DFT results

SnO$_{2}$ [#136], rutile-type, [100] uniaxial tension, all other stress components relaxed by DFT-r2SCAN => length of the most stretched Sn–O bond at 12.5% tensile strain 2.149 angstrom, length of the most stretched Sn–O bond at 15% tensile strain 2.176 angstrom, length of the most stretched Sn–O bond at 17.5% tensile strain 2.208 angstrom, length of the most stretched Sn–O bond at 20% tensile strain 2.243 angstrom, length of the most stretched Sn–O bond at 22.5% tensile strain 2.282 angstrom